DFT results

compound & space group & theory & remark & enthalpy of formation [eV atom⁻¹] \\
\hline
HfZr$_2$Se$_3$Te$_3$ & P3m1 & r2SCAN+rVV10 & doubtful: it includes the strain energy of another functional's geometry & -1.29 \\
ZnAlSbS & R3m & DFT (r2SCAN) & - & -0.54 \\